Experiment gives SnO (P4/nmm) a bulk modulus of 35 GPa.
Task: estimate the r2SCAN+rVV10 result for alpha-SnO [P4/nmm].
Answer: bulk modulus 46 GPa

Task: estimate the r2SCAN+rVV10 result for Pb2F3 [Pmc21].
Answer: magnetization M 0.00 μB/atom

Task: estimate the r2SCAN meta-GGA result for Th5Co2Pd13 [C2/m].
Answer: bulk modulus 149 GPa

In the lab, SbAs (allemontite, R-3m) shows a density of 6 g/cm³.
Q: What does r2SCAN+rVV10 give for antimony arsenide (SbAs) [Pmna]?
A: The density is 5.96 g cm⁻³, the formation energy with respect to competing phases is 39 meV atom⁻¹, the cohesive energy Ec is 2.90 eV/atom and the density of states at the Fermi level is 0.10 per eV per atom.

Task: estimate the r2SCAN meta-GGA result for the (001) surface plane of Mn4Pt2Zn2C [P4/mmm].
Answer: surface energy γ 1.36 J m⁻²

Q: What does r2SCAN meta-GGA give for SrZnS2 [C2/c]?
A: The volume per atom is 23.7 Å³ per atom.

Q: What does r2SCAN+U+rVV10 give for FeCl2 [I-42d]?
A: The calculated lowest direct bandgap is 2.85 eV.

Task: estimate the r2SCAN meta-GGA result for VPd3S [Cc].
Answer: formation enthalpy -0.29 eV/atom

Task: estimate the r2SCAN+rVV10 result for YMoSe3 [P-1].
Answer: magnetization M 0.00 μB/atom

Task: estimate the r2SCAN+U result for Ti5V6O16 [R-3m].
Answer: formation enthalpy -2.77 eV/atom

Q: What does r2SCAN+U give for hexagonal CsMnF3 [P63/mmc]?
A: The elastic shear modulus is 26 GPa and the Young modulus is 67 GPa.

Task: estimate the r2SCAN+rVV10 result for IrMo3Te5 [P-1] (no spin).
Answer: volume per atom 27.5 Å³ per atom

Task: estimate the r2SCAN meta-GGA result for MnGeO4 [Pmmm].
Answer: spin-spiral energy gain over the lowest collinear state 1.1 meV per magnetic atom, turn angle per unit length of the magnetic spiral 267 ° per nm, spin-spiral period 14 angstrom and spin-spiral turn angle between the closest neighbors that turn, measured from collinear alignment 76 degrees

Task: estimate the r2SCAN+rVV10 result for ordered ZnSnAs1.5P0.5 [Fmm2].
Answer: calculated lowest direct bandgap 0.32 eV

Task: estimate the HSE06+D3 result for NiTe3O8 [Ia-3].
Answer: volume per atom 12.4 Å³ per atom

Task: estimate the r2SCAN meta-GGA result for Ru3O4 [P-1].
Answer: maximum magnetic moment on an individual atom 0.77 μ_B, saturation magnetization 0.02 T and abs((N_↑ − N_↓)/(N_↑ + N_↓)) at EF 8 %